formula; system; method; remark; BE(Al 2p3/2) relative to E_vac of the surface prior to adsorption (single-line experimental calibration) [eV]
fluorine-passivated Si(100)-2×1 surface with a single F on every dimer atom; "Al atom (in AlCl2; bonded to 2 Cl, and to 2 F of the surface) of reacted AlCl3 (split into AlCl2F (with F from the slab, on F) and Cl (on Si)), coverage 0.85 × 10¹⁴ cm⁻²"; r²SCAN ΔSCF on r²SCAN+rVV10 geometries; "its lab check passed, but had no case like this; its calibration, in a metal, may not carry over; other products may be lower"; 81.44